Formula & System & Method & Remark & Result \\
\hline
amorphous SiCN:H with a hydrogen content of 39 at.% (simulation cell Si$_{36}$N$_{22}$C$_{28}$H$_{54}$) & reaction Si-C + CH3OH → Si-OCH3 + H-C of one molecule with one Si-C bond, at one 1.89 Å bond picked as typical, with the attacked Si bonded to 3 N and 1 C, and the leaving C to 2 H and 2 Si at angles of 107°, 110° and 115° to the bond, at the transition state & r2SCAN+rVV10 & the glass is a bond-switching model & net charge on the attacked Si by Bader partitioning 2.99 e; Bader charge on the leaving C atom -1.25 e; Bader charge of the oxygen from the molecule -1.30 e; Bader charge on the transferred H atom 0.46 e \\
organosilica glass (SiCOH) with Si:CH3 = 3:2 (model composition Si$_{27}$C$_{18}$O$_{45}$H$_{54}$) & reaction Si-O + H2 → Si-H + H-O of one molecule with one Si-O bond, at one 1.61 Å bond picked as typical, with the attacked Si bonded to 4 O, and the leaving O to 2 Si at an angle of 145° to the bond, at the transition state & r2SCAN+rVV10 & the glass is a bond-switching model & net charge on the attacked Si by Bader partitioning 3.22 e; Bader charge on the leaving O atom -1.54 e; AIM charge on the attacking hydrogen atom from the reactant molecule -0.62 e; Bader charge on the transferred H atom 0.57 e \\
hydrogenated amorphous silicon carbide (SiC:H) with 42% H (modelled as Si40C44H60) & reaction Si-CH3 + HCl → Si-Cl + CH4 of one molecule with one Si-CH3 bond, at one 1.89 Å bond picked as typical, with the attacked Si bonded to 3 C and 1 Si, and the leaving C to 3 H and 1 Si at angles of 107°, 107° and 119° to the bond, at the transition state & r2SCAN+rVV10 & the glass is a bond-switching model; the highest of 2 saddles & net charge on the attacked Si by Bader partitioning 1.75 e; Bader charge on the leaving C atom -0.13 e; Bader charge of the chlorine from the molecule -0.74 e; Bader charge on the transferred H atom -0.08 e \\
Si$_{40}$O$_{40}$N$_{18}$C$_{10}$H$_{14}$ model of amorphous SiOCN with 11 at.% hydrogen & reaction Si-O + H2O → Si-OH + H-O of one molecule with one Si-O bond, at one 1.63 Å bond picked as typical, with the attacked Si bonded to 2 O, 1 N and 1 C, and the leaving O to 2 Si at an angle of 126° to the bond, before the molecule comes & r2SCAN+rVV10 & the glass is a bond-switching model & net charge on the attacked Si by Bader partitioning 3.05 e; Bader charge on the leaving O atom -1.64 e \\
Hf$_2$Si$_2$O$_5$N$_2$ glass & reaction Si-O + HF → Si-F + H-O of one molecule with one Si-O bond, at one 1.6 Å bond picked for a low transition state, with the attacked Si bonded to 3 O and 1 N, and the leaving O to 1 Si and 1 Hf at an angle of 137° to the bond, at the transition state & r2SCAN+rVV10 & a learned potential made the glass; other bonds change too; the highest of 2 saddles; the attacked bond doesn't fully break & net charge on the attacked Si by Bader partitioning 3.18 e; Bader charge on the leaving O atom -1.47 e; Bader charge of the fluorine from the molecule -0.80 e; Bader charge on the transferred H atom 0.68 e \\
Si$_{32}$C$_{16}$O$_{48}$H$_{32}$ model of organosilicate glass (SiCOH) in which one bridge in four is CH$_2$ & reaction Si-C + HF → Si-F + H-C of one molecule with one Si-C bond, at one 1.86 Å bond picked for a low transition state, with the attacked Si bonded to 2 O and 2 C, and the leaving C to 2 H and 2 Si at angles of 105°, 106° and 126° to the bond, in the product & r2SCAN+rVV10 & the glass is a bond-switching model & net charge on the attacked Si by Bader partitioning 3.16 e; Bader charge on the leaving C atom -0.73 e; Bader charge of the fluorine from the molecule -0.86 e; Bader charge on the transferred H atom 0.05 e \\
a-SiN:H with 20 at.% H (Si$_{44}$N$_{62}$H$_{26}$ model) & reaction Si-H + CH3OH → Si-OCH3 + H2 of one molecule with one Si-H bond, at one 1.47 Å bond picked as typical, with the attacked Si bonded to H at 1.47, N at 1.70, N at 1.73 and N at 1.78 Å, and the leaving H to 1 Si, before the molecule comes & r2SCAN+rVV10 & the glass is a bond-switching model & net charge on the attacked Si by Bader partitioning 2.99 e; Bader charge on the leaving H atom -0.66 e \\
organosilicate glass (SiCOH) with one methyl group to three Si (modelled as Si30C10O55H30) & reaction Si-CH3 + NH3 → Si-NH2 + CH4 of one molecule with one Si-CH3 bond, at one 1.83 Å bond picked for a low product, with the attacked Si bonded to 3 O and 1 C, and the leaving C to 3 H and 1 Si at angles of 109°, 112° and 113° to the bond, with the molecule beside it, before it reacts & r2SCAN+rVV10 & the glass is a bond-switching model & net charge on the attacked Si by Bader partitioning 3.15 e; Bader charge on the leaving C atom -0.69 e; Bader charge of the nitrogen from the molecule -1.32 e; Bader charge on the transferred H atom 0.46 e \\
densified amorphous SiO2 & reaction Si-O + H2O → Si-OH + H-O of one molecule with one Si-O bond, at one 1.64 Å bond picked for a low product, with the attacked Si bonded to 4 O, and the leaving O to 2 Si at an angle of 123° to the bond, with the molecule beside it, before it reacts & r2SCAN+rVV10 & the glass is a bond-switching model & net charge on the attacked Si by Bader partitioning 3.28 e; Bader charge on the leaving O atom -1.63 e; Bader charge of the oxygen from the molecule -1.38 e; Bader charge on the transferred H atom 0.69 e \\